First-principles data

SCAN gives cubic NaAg3Li4S4 (sodium silver lithium sulfide) (P-43m) (remark: doubtful: it includes the strain energy of another functional's geometry) an energy of mixing from NaLiS and AgLiS in the F-43m structure of 2.858 meV/atom.